r2SCAN gives the recoil ejection of F from the surface of F-substituted H:Si(100)-(2×1) (1.7 F/nm² replacing H, originally one H per dimer atom) (outward normal impulse on an outermost fluorine atom bound to 1 surface silicon atom, 1.18 nm² simulation cell at 0 K) an initial length of the F–Si bond to the surface of 1.62 Å and an initial Bader charge of the F recoil atom of -0.86 e.